First-principles data

| crystal | space group | functional | result |
|---|---|---|---|
| Mn3S4 | P-1 | r2SCAN | average Bader volume of Mn 10.7 Å3; average Bader volume of S 24.0 Å3 |
| Sr2Pd3InGa4 | P-4m2 | r2SCAN | Fermi-level density of states 0.55 per eV per atom |
| MnCr2TiO6 | R3 | r2SCAN+U | average Bader volume of Mn 9.6 Å3; average Bader volume of Cr 7.8 Å3; average Bader volume of Ti 7.0 Å3; average Bader volume of O 11.7 Å3 |
| Ca3Pt6Si2 | Im-3m | r2SCAN | average net Bader charge per Ca atom 1.39 e; average net Bader charge per Pt atom -0.96 e; average net Bader charge per Si atom 0.92 e |
| La2HfZrPt2 | Ibam | r2SCAN | perceptual lightness L* 77; CIE 1976 a* coordinate 1; CIELAB b* (+ yellow, − blue) 1; chroma (C*_ab) 2 |
| BaCa2MgSe4 | Cmcm | r2SCAN+rVV10 | average net Bader charge per Ba atom 1.47 e; average net Bader charge per Ca atom 1.50 e; average net Bader charge per Mg atom 1.64 e; average net Bader charge per Se atom -1.53 e |
| SrPd2In3 | Cmcm | r2SCAN | electric field gradient V_zz at Sr -5.34 ×10²¹ V/m²; Sr-site field-gradient asymmetry parameter 0.07; magnitude of the Sr quadrupole coupling constant 39.4 MHz; highest pure quadrupole resonance frequency of strontium 6.56 MHz; electric field gradient V_zz at Pd -3.72 ×10²¹ V/m²; Pd-site field-gradient asymmetry parameter 0.17 |
| Y7Co2Bi2 | Imm2 | r2SCAN | volume 28 A^3/atom |
| Na3AgHf2Se6 | C2/m | r2SCAN | energy offset between the first and second valence bands 0.37 eV |
| Er6NiI10 | P-1 | r2SCAN+rVV10 | Er–Ni nearest-neighbor distance 2.58 Å; Er–I nearest-neighbor distance 2.99 Å |
| RbNiPO4 | R-3 | r2SCAN+U | P–O nearest-neighbor distance 1.52 Å; Ni–O nearest-neighbor distance 2.07 Å; Rb–O nearest-neighbor distance 2.84 Å |
| Zr6Al2S | P21/c | r2SCAN | ρλ product along the least favorable axis 45.8 ×10⁻¹⁶ Ω m² |